Simulation summary

With DFT (PBEsol), we obtain for the (100) surface of monoclinic Fe5Ga (space group C2/m, #12) (6.9 Å thick film) a density of states within about 0.2 eV of the Fermi level of 0.933 states/eV per atom, a spin polarisation near the Fermi level of -35.09 % and a largest spin moment on one atom of 2.615 μB.
With DFT (PBEsol), we obtain for tetragonal Sc3Au2Cu (space group P4/mmm, #123) a density of states within about 0.2 eV of the Fermi level of 0.746 states/eV per atom.